When tetragonal Cd4Rb2Cs2Sb3As [I4mm, No. 107] is calculated with PBEsol+D3(BJ) (remark: doubtful: it includes the strain energy of another functional's geometry), the mixing enthalpy with respect to P4mm CsRbCd2Sb2 and P4mm CsRbCd2As2 is 8.084 meV/atom.